HSE06 run on Ca2Pt4NiGe3 (calcium platinum nickel germanide) (space group P-4m2) finished: mean density of states in a window of roughly ±0.4 eV centred on EF = 0.445 states/eV per atom
r2SCAN run on LiAuH2 (lithium gold hydride) (space group R-3m), (11-20) slab, 14.1 Å thick finished: surface energy per unit area = 0.39 J m-2
r2SCAN run on CuRb4Si2O7 (space group P-1), neutral native rubidium interstitial, 28 atoms/cell finished: largest atomic shift in the host crystal = 0.962 angstrom
HSE06 run on HfTiSi (space group P31m) finished: mean density of states in a window of roughly ±0.4 eV centred on EF = 0.402 states/eV per atom